SnSiO4 (P321)
functional: r2SCAN
hole effective mass (harmonic mean over directions): 1.315 m₀
energy difference ΔE with respect to the P63 ordered configuration: 4.120 meV per atom

Ca₂Pt₂Hg (Immm)
functional: HSE06
formation enthalpy: -0.9 eV per atom

Ba₂PBr (R3̄m)
functional: PBEsol
remark: doubtful
average high-frequency dielectric constant: 5.960
mean long-wavelength refractive index: 2.441

C₁₀H₆F₆N₂O₂ (P1̄), at a pressure of 6 GPa
functional: revM11
theoretical smallest direct gap: 9.216 eV

Al₅PtCo₂ (I4/mmm)
functional: EAM (force field)
remark: doubtful: it relaxed to a cell whose proportions differ from the given one's by over 8%
average volume per atom: 15 Å3/atom

Cs₂SiAsP (Ima2)
functional: AM05
remark: doubtful: it includes the strain energy of another functional's geometry
formation enthalpy: -0.5 eV per atom

Fe₇Ga (I4/mmm)
functional: HSE06
remark: doubtful
formation enthalpy: -0.1 eV per atom

Zr2Si5C4Ge3 (R3m), at 1 GPa
functional: r2SCAN
N(E) within ~0.4 eV of E_F: 0.271 states/eV per atom